When CoFeO2(OH)2 in Pmc21 is calculated with r²SCAN+U+rVV10, the calculated band gap is 1.74 eV.
We ran HSE06+D3 on CdInGaS4 in R3m, no. 160 and found that its calculated least direct gap is 1.45 eV, its density is 4.52 g/cm³ and its energy above competing phases is 92 meV/atom. In experiments on CdInGaS4 (phase not stated), the smallest direct gap is 2.85 eV (single crystal, 77 K, optical absorption edge). In experiments on CdInGaS4 (trigonal), the density is 4.455 g/cm³ (X-ray density).
We ran AFQMC on cohesion (with the RPA's size correction) on cubic perovskite RbCaH3 and found that its cohesive energy by AFQMC is 2.43 eV per atom and its share of the cohesive energy that comes from correlation is 25 %.
When ZnHfS3 in P3m1, no. 156 is calculated with r²SCAN+rVV10, the net moment is 0.00 μB per atom.
We ran hybrid DFT (HSE06) on RbTlF4 in P4/mmm, no. 123 and found that its energy of formation is -2.19 eV per atom.
When Ba2YGaTe5 in Cmc2_1, no. 36 is calculated with DFT-PBE, the density is 5.41 g/cm³, the energy above competing phases is 6 meV/atom and the cohesive energy is 3.84 eV/atom.
We ran DD-RSH-CAM with spin-orbit coupling on Rb2SbBrCl4 in C2 and found that its calculated excess of the least direct gap over the band gap by DD-RSH-CAM is 0.09 eV.
When NaBaAu2Sb2 in P-3m1, no. 164 is calculated with r²SCAN+rVV10, the energy of formation is -0.69 eV per atom.
We ran DFT (r2SCAN) on trirutile-type LiV2F6 and found that its lead of parallel spins over the best other order is 14 meV per magnetic atom.
We ran DFT (r2SCAN) on TlPd2Te3 in P-3m1, no. 164 and found that its energy of formation is -0.42 eV per atom.
When Ni(NH3)2I2 in Cm, no. 8 is calculated with r²SCAN+rVV10, the energy of formation is -0.41 eV per atom. As measured, Ni(NH3)2I2 (phase not stated) has a formation enthalpy of -350 kJ/mol (single crystal).
We ran DFT (r2SCAN) on Ti3WB6 in Amm2, no. 38 and found that its volume is 9.2 Å³ per atom.